Simulation summary

Q: What does r²SCAN give for Y2Rh3Si5 [C2/c]?
A: The magnetic moment is 0.0 μB/atom.

Task: estimate the r²SCAN result for monoclinic O6Ru2Si [P2_1].
Answer: volume 11 Å³/atom

Q: What does r²SCAN give for tetragonal C2CoV2 [I4/mmm]?
A: The density is 6.34 g/cm³, the energy above competing phases is 83 meV/atom, the cohesive energy is 6.26 eV/atom and the states at Fermi level is 0.39 per eV per atom.

Q: What does r2SCAN+rVV10 give for trigonal Mg3Rh2Sb4 [P-3m1]?
A: The density is 6.53 g/cm³, the energy above competing phases is 229 meV/atom, the cohesive energy is 3.45 eV/atom and the states at Fermi level is 0.37 per eV per atom.

Task: estimate the r²SCAN result for monoclinic AlInO [Pm].
Answer: formation energy -1.8 eV/atom

Task: estimate the r2SCAN+U result for monoclinic FeInNiO4 [Pc].
Answer: shear modulus 56 GPa and Young's modulus 151 GPa

Task: estimate the r²SCAN result for the (211) surface of Co7Pt [Fm-3m].
Answer: surface energy 2.4 J/m2

Task: estimate the HSE result for rhombohedral aluminum phosphate [R3m].
Answer: calculated least direct gap 7.00 eV

Q: What does r²SCAN give for hexagonal Ag2HfO3 [P6_3]?
A: The formation energy is -1.9 eV/atom.

Q: What does r2SCAN+rVV10 give for monoclinic MgRu3Sb3 [P2_1/c]?
A: The density is 8.75 g/cm³, the energy above competing phases is 109 meV/atom, the cohesive energy is 4.49 eV/atom and the states at Fermi level is 0.65 per eV per atom.

Task: estimate the HSE result for tetragonal As2Au4Cl3Cu14Li5 [P4/mmm].
Answer: calculated band gap 0.0 eV

Q: What does r²SCAN give for tetragonal TiV8 [I4/mmm]?
A: The calculated band gap is 0.0 eV.

Q: What does r²SCAN give for rhombohedral CoZn [R-3m]?
A: The bulk modulus is 150 GPa.

Task: estimate the r²SCAN result for rhombohedral ErO9Ru3 [R-3m].
Answer: density 6.24 g/cm³ and energy above competing phases 59 meV/atom

Task: estimate the r²SCAN result for the (104) surface of Fe5Si3 [P4/mmm].
Answer: surface energy 1.8 J/m2

Task: estimate the r²SCAN result for Sr2RhSe3F [Pc].
Answer: density 5.38 g/cm³ and energy above competing phases 66 meV/atom

Q: What does r²SCAN give for monoclinic AlHf2O3 [P2_1/m]?
A: The magnetic moment is 0.0 μB/atom.

Q: What does r2SCAN+U+rVV10 give for Co2Sb2O5 [P41212]?
A: The formation energy is -1.3 eV/atom.

Task: estimate the LDA result for cubic Mn4ScTa [F-43m].
Answer: formation energy -0.2 eV/atom

Task: estimate the r2SCAN+rVV10 result for trigonal Cr2Mn (10-11) [P-3m1].
Answer: work function 3.8 eV

Task: estimate the r2SCAN+rVV10 result for tetragonal CoMn3P3 [P4/nmm].
Answer: density 5.60 g/cm³, energy above competing phases 105 meV/atom, cohesive energy 4.24 eV/atom and states at Fermi level 0.41 per eV per atom

Q: What does r2SCAN+rVV10 give for orthorhombic BErH6 [Pmmn] (remark: 4f moments left out)?
A: The magnetic moment is 0.0 μB/atom.

Q: What does r²SCAN give for trigonal MoN2Zn [P3m1]?
A: The formation energy is -0.4 eV/atom.

Q: What does r2SCAN+rVV10 give for TlInSiF6 [P3m1]?
A: The magnetic moment is 0.0 μB/atom.